Task: estimate the DFT-HSE06 result for N_O-H complex near the a-Al2O3/a-InGaZnO4 interface (a-InGaZnO4 side of interface 2, d = 0.6 Å) (remark: one site in one model; shallow levels aren't counted; the passivant doesn't stay bonded at the defect; includes a wider rearrangement of the stack; a more oxidized form may be more stable).
Answer: stable charge with the Fermi level at the VBM of amorphous InGaZnO4 6 e and stable charge with the Fermi level at the CBM of amorphous InGaZnO4 0.00 e

Task: estimate the DFT-HSE06 result for O vacancy with added N near the amorphous SiO2/amorphous InGaZnO4 interface (model 2) (a-SiO2 side of interface 2, d = 0.5 Å) (remark: one site in one model; shallow levels aren't counted; the passivant doesn't stay bonded at the defect; includes a wider rearrangement of the stack; a more oxidized form may be more stable).
Answer: stable charge with the Fermi level at the VBM of amorphous InGaZnO4 5 e